{"formula": "InGaZnO4 (amorphous, quench rate = 3 K/ps)", "case": "O atom (bonded to 3 In and 1 Ga; to 2 In and 1 Ga without the defect; 3.31 Å from the defect) at an O vacancy holding one H (charge +1; as H on metal; the missing O was bonded to 1 In and 2 Ga; nearest metals Ga at 1.5 Å, Ga at 2.0 Å, In at 2.5 Å, In at 3.2 Å and Ga at 3.6 Å)", "xc": "DFT (r2SCAN)", "remark": "not checked against measurements; a learned potential made the glass; includes a lasting rearrangement of the glass; without the cell's charged background, about 0.2 eV higher per unit of positive charge; with the core hole its sign may differ", "initial-state O 1s binding-energy shift (relative to its element's mean in the defect-free film) [eV]": 0.31, "initial-state O 1s binding-energy shift (relative to the same atom without the defect) [eV]": 0.72}